First-principles data

Task: estimate the B3LYP result for MgAuCl$_{3}$ (R$\bar{3}$) (keeping the MgAgCl$_{3}$ lattice).
Answer: calculated minimum direct band gap 4.032 eV

Task: estimate the GW (G0W0@r²SCAN) result for gold(III) chloride (P2$_{1}$/c) (P = 8 GPa).
Answer: calculated minimum direct band gap 2.619 eV

Q: What does HSE06 give for YAlB$_{2}$O$_{6}$ (R$\bar{3}$)?
A: The calculated minimum direct band gap is 7.529 eV.

Task: estimate the AK13 result for ZnAl$_{3}$AsTe$_{4}$ (P1).
Answer: calculated minimum direct band gap 2.661 eV

Q: What does CAM-B3LYP give for KAgO$_{2}$ (Pmmm)?
A: The calculated minimum direct band gap is 5.998 eV.

Task: estimate the WC result for Ga$_{2}$Al$_{2}$NP$_{3}$ (Cm) (+1% equibiaxial strain in (100)).
Answer: calculated minimum direct band gap 0.444 eV

Q: What does HSE06 give for indium antimonide (-0.8% equibiaxial strain in (110))?
A: The calculated minimum direct band gap is 0.376 eV, the E$_{strain}$ is 1.608 meV atom⁻¹ and the average in-plane stress (σ$_{xx}$ + σ$_{yy}$)/2 (tensile > 0) is -0.799 GPa.
In the lab, unstrained InSb (F-43m) shows a band gap of 0.17 eV (298 K, direct).

Task: estimate the HSE06 result for Rb2SrF2I2 (I4/mmm) (on the lattice of Rb2CaF2I2).
Answer: calculated minimum direct band gap 5.229 eV

Q: What does DD-r²SCANH give for C$_{6}$H$_{10}$N$_{2}$O$_{4}$ (Ibam) (P = 4 GPa)?
A: The calculated minimum direct band gap is 3.445 eV.

Task: estimate the GGA-PBEsol result for MgHgSe2 (P-4m2).
Answer: calculated minimum direct band gap 0.377 eV

Q: What does HSE06 give for Be$_{2}$SnGePAs$_{3}$ (P1)?
A: The calculated minimum direct band gap is 1.637 eV and the hole conductivity effective mass (directional harmonic mean) is 0.205 m0.

Task: estimate the HSE06+D3 result for NbSeSH (R3m) (under uniaxial strain of -3% in the [11$\bar{2}$0] direction).
Answer: calculated minimum direct band gap 2.884 eV, hole conductivity effective mass (directional harmonic mean) 0.657 m0, E$_{strain}$ 10.40 meV atom⁻¹ and tension-positive uniaxial stress -7.155 GPa